Calculated properties

With HSE06, we obtain for the V_O–V_O center in IGZO (InGaZnO4) [P2/m] (an ordered alloy) (remark: v_O–v_O(+4) may not be converged) a metastable ε(4+/3+) − Ev of 2.23 eV and a metastable Ec − ε(4+/3+) of 0.76 eV.
With HSE06, we obtain for Be on B's site next to interstitial H in BN [F-43m] a metastable ε(0/−) − Ev of 5.58 eV, a metastable Ec − ε(0/−) of 0.21 eV, a metastable ε(−/2−) − Ev of 4.41 eV and a metastable Ec − ε(−/2−) of 1.39 eV.